optPBE-vdW predicts that a nanosheet of CoTeBr [No. 12] (3 layers) has an EA of 4.7 eV.

HISS predicts that the (110) surface of Cu2CdGeSe4 [Pmn21] (10.4 Å film) has an EA of 3.7 eV.

PBEsol predicts that ordered Hg0.25Zn0.75S (11-20) [No. 156] (5.8 Å film) has an EA of 4.0 eV.

r²SCAN gives LaIrCoO6 (11-20) [No. 149] (10.1 Å film) (remark: doubtful) an EA of 6.0 eV.